Simulation summary

formula & space group & system & method & remark & result \\
\hline
Sr$_5$CaZn$_6$ & C2/m & Hf substituting for Sr (site 3 of 3), 1/15 substitution & SevenNet-0 (machine-learned potential) & - & substitution energy 0.5 eV \\
Na$_3$LaCl$_6$(11$\bar{2}$0) slab & R$\bar{3}$ & 10.5 Å slab & HSE12s & doubtful: it includes the strain energy of another functional's geometry & specific surface energy 0.3 J/m^2 \\
ZrTiNbSb & I4/mmm & - & r2SCAN+SOC & - & atomic volume 20 Å3/atom \\
Ti$_4$VN$_4$ & I4/m & - & r2SCAN+D3(BJ) & - & electronic DOS in a window of about ±0.2 eV centered on the Fermi energy 0.420 states/eV per atom \\
Co$_3$Si & P6$_3$/mmc & W substituting for Si, 1/6 substitution & r2SCAN & - & a-axis lattice constant 4.925 Å; c lattice constant 3.938 Å; ⟨d$_{NN}$⟩ (dopant site, 12-fold coordination) 2.479 Å; ΔV$_{atom}$/V$_{atom}$ 2.113 % \\
InGaPSb & Pmm2 & (100) surface, 10.5 Å film & r2SCAN & - & specific surface energy 0.4 J/m^2 \\
TaMoS$_2$Se$_2$ & Pmc2$_1$ & neutral Ta-on-Mo antisite, 24-atom simulation cell, with respect to the elemental phases & r2SCAN+SOC & doubtful: it includes the strain energy of another functional's geometry & E$_f$ -0.6 eV \\
TiGe$_2$ & P2$_1$/m & - & LDA & doubtful: the average over energy may be far from the value at the Fermi level itself, and can even change the other way & electronic DOS in a window of about ±0.4 eV centered on the Fermi energy 0.405 states/eV per atom \\